Crystal & System & Theory & Remark & Result \\
\hline
trimethylsilylated α-cristobalite SiO₂(101) (2.4 OSiMe3/nm², 2.4 OH/nm²) & C atom (in CH2O2; bonded to H and 2 O, and to C of the surface) of reacted HCOOH (turned into C2H5O2 (with CH3 from the slab, on Si)), coverage 0.61 × 10¹⁴ cm⁻² & PBEsol ΔSCF on r2SCAN+rVV10 geometries & not checked against measurements; one of several forms of this termination; other products may be lower & C 1s CLS (ref. C bonded to H and 2 O in HCOOH gas) -2.76 eV \\
HNMe2 adsorbed on bare Pt(111) & coverage 0.94 per nm², intact & vdW-DF2 & the same calculation in r2SCAN+rVV10 missed its lab check & electronic adsorption energy ΔE_ads, exothermic negative -1.15 eV \\
the gas-phase dissociative ionization e⁻ + SeMeCl → SeMe + Cl⁺ + 2 e⁻ & - & r2SCAN-D4//ωB97X-D3(BJ) & not checked against measurements & reaction threshold energy from thermochemistry at 0 K 15.67 eV \\
atomic F adsorbed on fluorinated monoclinic ZrO2(-111), with 18.0 F per nm² & coverage of 0.75 × 10¹⁴ cm⁻² & rev-vdW-DF2//r2SCAN+rVV10 & not checked against measurements; the surface is metastable, as it has a lower form; a bond of the surface opens & electronic adsorption energy ΔE_ads, exothermic negative -2.29 eV; adsorption energy per half F₂ molecule consumed, free F₂ as reference -1.11 eV \\